First-principles data

compound; symmetry; system; method; remark; result
C20Br14N4; P-1; at 3 GPa; r2SCAN+D3(BJ); doubtful; reciprocal of the direction-averaged inverse hole effective mass 1.761 m0
Sb2 Se2 Te1; R3m; strained +0.75% in shear between [11-20] and [1-100]; PBEsol+D3(BJ); -; "elastic strain energy 0.178 meV/atom; tangential stress 0.279 GPa"
paramontroseite vanadium dioxide; Pnma; uniaxially strained by +1% along [001]; PBEsol; -; net magnetic moment μ 0.33 μB per atom
MoSn4C5; P3m1; -; PBEsol; -; "reflectivity R(λ = 589 nm) 32.67 %; index of refraction at 589 nm 3.390; absorption index k at 589 nm 0.932; index of refraction at 193 nm 2.104; absorption index k at 193 nm 2.328"